Computed values

crystal, space group, functional, remark, result
Pb2Sn2SeSTe2, P2/m, DFT-r2SCAN, -, maximum zone-centre phonon frequency ω_max of the modelled cell 170.5 cm-1
rhombohedral TaZrCrMo3, R3m, MS-PBEl, "doubtful: the average over energy may be far from the value at the Fermi level itself, and can even change the other way", DOS within ~0.2 eV of EF 0.610 states/eV per atom